Calculated properties

* C11b Ti2Pd, Au substitutional on Pd, substituted fraction x = 1/9: r²SCAN lattice constant a 3.108 Å, lattice constant c 9.963 Å, mean distance from the doped site to its 8 nearest neighbours 2.759 Å, change in volume per atom 0.697 %
* tetragonal Ti2NbRu3 in P4/mmm, no. 123: GGA-PBEsol density of states within about 0.4 eV of the Fermi level 0.614 states/eV per atom
* monoclinic CsAsH(010) surface in C2/m, no. 12, film thickness 14.1 Å: LDA work function 2.63 eV
* hexagonal MoSTe in P-6m2, no. 187, As substitutional on S, substituted fraction x = 1/8: r2SCAN+rVV10 lattice constant a 3.356 Å, lattice constant c 13.21 Å, mean distance from the doped site to its 3 nearest neighbours 2.563 Å, change in volume per atom -0.323 %